Calculated properties

silver antimonide (Ag3Sb) (space group Pmmn), neutral silver vacancy (site 1 of 2), 32-atom cell by DFT-PBE → mean outward shift of the defect site's first shell of neighbours -0.025 Å, largest shift of a host atom 0.079 Å
CuPt-ordered GaP0.5As0.5, neutral antisite arsenic on the phosphorus sublattice, 28-atom cell by DFT-PBEsol → mean outward shift of the defect site's first shell of neighbours 0.067 Å, largest shift of a host atom 0.069 Å
ordered Ge1.5Si1.5N4 (space group R3), neutral nitrogen vacancy (next to 2 Ge and 1 Si), 28-atom cell by DFT-PBEsol → mean outward shift of the defect site's first shell of neighbours -0.102 Å, largest shift of a host atom 0.282 Å
CHf3N3Zr (space group R3m), neutral antisite zirconium on the hafnium sublattice (site 3 of 3), 32-atom cell by DFT-PBE → mean outward shift of the defect site's first shell of neighbours 0.022 Å, largest shift of a host atom 0.027 Å
WVS4 (space group Amm2), neutral S-on-W antisite, under -3% of biaxial strain in the (10-10) plane, 24-atom cell by PBE+D3(BJ) → mean outward shift of the defect site's first shell of neighbours 0.020 Å, largest shift of a host atom 0.074 Å
niobium molybdenum rhenium sulfide (Nb2MoReS8) (space group Pmm2), neutral antisite molybdenum on the niobium sublattice (site 1 of 2), 24-atom cell by r²SCAN+D3(BJ) → mean outward shift of the defect site's first shell of neighbours -0.034 Å, largest shift of a host atom 0.047 Å
tantalum tungsten molybdenum nitride (TaWMoN3) (space group P3m1), neutral tantalum vacancy, 24-atom cell by DFT-PBE → mean outward shift of the defect site's first shell of neighbours 0.077 Å, largest shift of a host atom 0.102 Å
ordered Ba0.75Sr0.25O (space group Pm-3m), neutral strontium vacancy, 32-atom cell by DFT-PBE → mean outward shift of the defect site's first shell of neighbours 0.305 Å, largest shift of a host atom 0.305 Å
Hg6SSe2Te3 (space group P3m1), neutral antisite mercury on the selenium sublattice (site 2 of 2), 36-atom cell by DFT-r2SCAN → mean outward shift of the defect site's first shell of neighbours 0.225 Å, largest shift of a host atom 0.544 Å
ordered Ga0.5Al0.5As0.25Sb0.75 (space group R3m), neutral gallium vacancy (next to 4 Sb), 32-atom cell by DFT-PBEsol → mean outward shift of the defect site's first shell of neighbours -0.329 Å, largest shift of a host atom 0.406 Å
tantalum oxide (Ta2O5) (space group C2/m), neutral tantalum vacancy, 28-atom cell by DFT-PBE → mean outward shift of the defect site's first shell of neighbours 0.003 Å, largest shift of a host atom 0.794 Å
ordered SnSTe0.5Se0.5 (space group P3m1), neutral tin vacancy (site 4 of 4), 36-atom cell by PBE+D3(BJ) → mean outward shift of the defect site's first shell of neighbours -0.141 Å, largest shift of a host atom 1.156 Å
SiGe (space group R-3m), neutral Ge-on-Si antisite, 64-atom cell by DFT-PBEsol → mean outward shift of the defect site's first shell of neighbours 0.037 Å, largest shift of a host atom 0.039 Å
C15 Pd2Sr, neutral strontium vacancy, 24-atom cell by DFT-PBEsol → mean outward shift of the defect site's first shell of neighbours -0.061 Å, largest shift of a host atom 0.433 Å
ScAl2N3 (space group Immm), neutral Al vacancy, 30-atom cell by DFT-r2SCAN → mean outward shift of the defect site's first shell of neighbours 0.146 Å, largest shift of a host atom 0.199 Å
BaSrTi2O6 (space group P4/mmm), neutral Ti vacancy, 30-atom cell by DFT-PBE → mean outward shift of the defect site's first shell of neighbours 0.141 Å, largest shift of a host atom 0.227 Å
O2Si (space group Pna21), neutral oxygen vacancy (site 1 of 2), 24-atom cell by DFT-PBE → mean outward shift of the defect site's first shell of neighbours -0.302 Å, largest shift of a host atom 0.679 Å
AlC3SiTi5 (space group R3m), neutral carbon vacancy (site 1 of 3), 40-atom cell by DFT-PBEsol → mean outward shift of the defect site's first shell of neighbours 0.058 Å, largest shift of a host atom 0.061 Å
Co-Al-Fe compound Co4Al3Fe (space group Im-3m), neutral antisite aluminum on the cobalt sublattice, 32-atom cell by DFT-PBE → mean outward shift of the defect site's first shell of neighbours 0.077 Å, largest shift of a host atom 0.105 Å
gallium aluminum oxide (GaAlO3) (space group P1), neutral oxygen vacancy (site 2 of 6), 30-atom cell by DFT-PBE → mean outward shift of the defect site's first shell of neighbours -0.028 Å, largest shift of a host atom 0.146 Å
ordered Mg0.5Zn0.5SiN2 (space group P21), neutral antisite magnesium on the zinc sublattice, 32-atom cell by DFT-PBEsol → mean outward shift of the defect site's first shell of neighbours 0.023 Å, largest shift of a host atom 0.045 Å
SnGe4Si (space group P3m1), neutral Sn-on-Ge antisite (next to 3 Ge and 1 Sn), 24-atom cell by DFT-PBEsol → mean outward shift of the defect site's first shell of neighbours 0.109 Å, largest shift of a host atom 0.150 Å
Ga2AlP2As (space group P3m1), neutral P vacancy (next to 1 Al and 3 Ga), 24-atom cell by DFT-PBEsol → mean outward shift of the defect site's first shell of neighbours -0.160 Å, largest shift of a host atom 0.483 Å
ordered W0.75Mo0.25Se2 (space group P-6m2), neutral selenium vacancy (site 3 of 4), 36-atom cell by rev-vdW-DF2 → mean outward shift of the defect site's first shell of neighbours -0.085 Å, largest shift of a host atom 0.093 Å